Calculated properties

Within HSE06, polar orthorhombic (Pca21) ZrO2 with La on 6.25% of the cation sites and H on 3.12% of the anion sites (stress-free, one quasi-random Zr30La2O62H2 cell) is found to have a mean static permittivity (at fixed strain) of 25.1, a static permittivity along the long axis a (at fixed strain) of 21.2, a static permittivity along b (at fixed strain) of 26.7 and a static permittivity along the polar axis c (at fixed strain) of 27.3. Within transition-state theory on optB88-vdW//r2SCAN+rVV10, the reaction O-H* + MoCl5 → O-MoCl4* + HCl at a full inhibitor layer of aniline (bound by aniline + OH* → C6H6N* + H2O; 2.7 per nm²) on amorphous MoO<sub>3</sub> slab with a surface OH density of 4.1 per nm², modeling the native oxide on molybdenum (1.46 nm² cell, gas at 10 Pa) (remark: not checked against measurements; a higher saddle may lie on the way; a structure isn't fully relaxed; from a constrained structure, not a true saddle; one patch of a glass that a learned potential made; with estimated vibrations) is found to have a log10 of the net rate per site in s⁻¹, ignoring competing reactions (250 °C) of 4.1, a log10 of the net rate per site in s⁻¹, ignoring competing reactions (400 °C) of 3.7 and a log10 of the net rate per site in s⁻¹, ignoring competing reactions (550 °C) of 3.1. Within RPBE//r2SCAN+rVV10, the reaction Hf(CH3)3* + F* + Al(CH3)3(g) → Hf(CH3)4* + AlF(CH3)2(g) at a top Hf atom (originally bonded to 6 F) on amorphous HfF<sub>4</sub> (1.39 nm² cell) (remark: not checked against measurements; one site of one small amorphous model) is found to have a reaction energy of the ligand's uptake of 1.09 eV. The reaction O-H* + HfCp(OMe)3 → O-Hf(C5H5)(OMe)2* + MeOH (HfCp(OMe)3 = (cyclopentadienyl)trimethoxohafnium) at a full inhibitor layer of acetic acid (bound by AcOH + OH* → C2H3O2* + H2O; 3.4 per nm²) on amorphous SiO<sub>2</sub> with 4.1 OH/nm² (1.45 nm² cell, gas at 10 Pa) was studied in transition-state theory on ωB97M-V//r2SCAN+rVV10 (remark: not checked against measurements; one patch of a glass that a learned potential made; the slab has a lower form; with estimated vibrations), where its Arrhenius activation energy of the reaction from the adsorbed state (250 °C) equals 0.48 eV, its log10 of the rate constant of the reaction from the adsorbed state in s⁻¹ (250 °C) equals 8.5, its log10 of the reverse rate constant in s⁻¹ (250 °C) equals 8.9 and its log10 of the reaction probability per collision (250 °C) equals -6.4. Within r2SCAN+rVV10, the reaction Si-O + HF → Si-F + H-O of one molecule with one Si-O bond in porous organosilicate glass (SiCOH) with a CH3:Si ratio of 2:3 (Si<sub>27</sub>C<sub>18</sub>O<sub>45</sub>H<sub>54</sub> model) (at one 1.63 Å bond picked for a low product, with the attacked Si bonded to 3 O and 1 C, and the leaving O to 2 Si at an angle of 138° to the bond, at the transition state) (remark: the glass is a bond-switching model; the highest of 2 saddles) is found to have a Bader charge of the attacked Si of 3.15 e, a Bader charge of the leaving O of -1.56 e, a Bader charge of the molecule's F of -0.82 e and a Bader charge of the transferred H of 0.69 e. Within PBE0-D3(BJ)//ωB97X-D3(BJ), the gas-phase dissociative electron attachment e⁻ + V(NEtMe)2 → V(NEtMe) + NEtMe⁻ (remark: not checked against measurements) is found to have a thermochemical threshold energy at 0 K of 2.58 eV. An In atom (neighbours O at 2.14, 2.16, 2.18, 2.22 and 2.31 Å; nearest metal Ga at 3.11 Å; 2.08 Å from the defect) at an O vacancy (charge +1; the missing O was bonded to 2 In and 1 Zn; nearest metals In at 2.1 Å, In at 2.1 Å, Zn at 2.7 Å, Zn at 3.6 Å and Zn at 3.7 Å) in a-InGaZnO<sub>4</sub> at a low density of 5.53 g/cm³ was studied in HSE06 on r2SCAN geometries (remark: a learned potential made the glass; it may ionize in a larger cell; this form is never the stable one in HSE06), where its net s spin on the atom (in its PAW sphere) equals 0.057 electrons, its net p spin on the atom (in its PAW sphere) equals 0.033 electrons and its net d spin on the atom (in its PAW sphere) equals 0.007 electrons. an isolated neutral Sb–Pt atom pair (lowest electronic state found, relative to the separate atoms) was studied in scalar-relativistic r2SCAN (remark: not checked against measurements), where its interaction energy (0.4 Å apart) equals 8594.9 eV, its interaction energy (0.45 Å apart) equals 5983.3 eV, its interaction energy (0.5 Å apart) equals 4311.5 eV, its interaction energy (0.6 Å apart) equals 2401.2 eV, its interaction energy (0.7 Å apart) equals 1384.3 eV and its interaction energy (0.8 Å apart) equals 820.2 eV.